Crystal, Space group, System, Method, Average outward breathing displacement of the defect's nearest neighbours [angstrom], max. displacement of host atoms [angstrom]
CeRu₂P₂, "I4/mmm, #139", "neutral point defect V_Ce, 25-atom supercell", GGA-PBEsol, 0.004, 0.039
InGaSSe, "R3m, #160", "neutral point defect In_Se (next to 3 In), 32-atom supercell", r²SCAN+D3(BJ), -0.095, 0.202
CeRhPb, P-62m, "neutral Ce-on-Rh antisite (next to 3 Ce and 6 Pb), 27-atom cell", GGA-PBEsol, 0.100, 0.392
Hf₃SnO₈, "C2/m, #12", "neutral point defect V_Hf (site 1 of 2), 36-atom supercell", HSE, 0.100, 0.293